Computed values

With HSE06, we obtain for TiV2Si2C5 (P3m1) (on the lattice of TiNb2Si2C5) a lowest zone-centre optic mode frequency (negative when imaginary) of 90.71 cm^-1.

Calculations on Pd5SiP (P4/mmm) with PBEsol yield a lowest zone-centre optic mode frequency (negative when imaginary) of 82.96 cm^-1.

With PET-MAD-S 1.6 (machine-learned potential), we obtain for Cu2ZnGeSe2Te2 (Fmm2) a lowest zone-centre optic mode frequency (negative when imaginary) of 58.50 cm^-1, a directionally averaged lattice thermal conductivity κL at room temperature of 6.609 W/mK and an average κL at room temperature (isotopically pure) of 6.747 W/mK.

With PBEsol, we obtain for HfTi4Mn (C2/m) (-3.6% biaxial strain in the (001) plane, other dimensions held) a lowest zone-centre optic mode frequency (negative when imaginary) of 113.5 cm^-1.

Calculations on magnesium gallium selenide (MgGa2Se4) (I-42m) with PET-MAD-S 1.6 (machine-learned potential) yield a lowest zone-centre optic mode frequency (negative when imaginary) of 84.55 cm^-1.

Calculations on B3PAsSb (P3m1) with PET-MAD-S 1.6 (machine-learned potential) yield a lowest zone-centre optic mode frequency (negative when imaginary) of 101.2 cm^-1, a directionally averaged lattice thermal conductivity κL at room temperature of 185.6 W/mK, a κ_lat ⊥ c at room temperature of 229.2 W/mK, a κph ∥ c at room temperature of 98.42 W/mK and an average κL at room temperature (isotopically pure) of 215.4 W/mK.

With r2SCAN, we obtain for MgHg2ZnS4 (R3m) a lowest zone-centre optic mode frequency (negative when imaginary) of 21.39 cm^-1.

Calculations on VNi2Ga (Fm-3m) with N12 yield a lowest zone-centre optic mode frequency (negative when imaginary) of 142.6 cm^-1.

With PBEsol, we obtain for B20 RuGe (P213) (-3% uniaxial strain along [001]) a lowest zone-centre optic mode frequency (negative when imaginary) of 112.5 cm^-1.

Calculations on Nb2Ru (I4/mmm) with PBEsol yield a lowest zone-centre optic mode frequency (negative when imaginary) of 145.2 cm^-1, a phonon resistivity ρph perpendicular to c at room temperature of 33.65 μΩ·cm, a c-axis ρe-ph at room temperature of 43.29 μΩ·cm, an e-ph coupling constant of 1.208 and an average distance an electron travels between collisions at room temperature of 3.067 nm.

With MACE-MPA-0 (machine-learned potential), we obtain for HgCd4STe4 (R3m) a lowest zone-centre optic mode frequency (negative when imaginary) of 18.76 cm^-1.

With PBEsol, we obtain for Li5InO4 (P2/m) a lowest zone-centre optic mode frequency (negative when imaginary) of 153.3 cm^-1, an average high-frequency dielectric constant of 3.523 and a polarization-averaged long-wavelength refractive index of 1.877.